DFT results

According to one-shot HSE06 on r²SCAN+rVV10 orbitals and geometries, a free-standing (-101) film of 8 cation layers cut from monoclinic (P21/c) Hf0.5Zr0.5O2 (Hf and Zr in alternate planes, 1×2 cell, bare) (remark: this method missed its lab check; the k-mesh can miss a band edge) has a bulk-referenced ionization potential (average of the two surfaces) of 7.43 eV.
At the r²SCAN+rVV10 level, an isolated slab with 5 metal-atom layers built from bulk ferroelectric Pca21 ZrO2 in the (111) orientation (polar axis along c, 2 O per surface replaced by 2 F each, per 46 Å² cell) (remark: not checked against measurements; it may have no barrier to the lower form; only metastable; the k-mesh can miss a band edge) shows an ionization energy I at the face with positive polarization charge of 7.80 eV, an ionisation energy I of the surface with negative bound charge of 9.10 eV, an E_vac − E_CBM at the positive polar face of 4.12 eV, an electron affinity (negative polarization face) of 5.42 eV and a calculated E_gap (counting any surface states) of 3.7 eV.